Simulation summary

We ran r2SCAN+U on Cs2MnAuCl6 (space group I4/mmm) and found that its energy of formation is -1.55 eV per atom.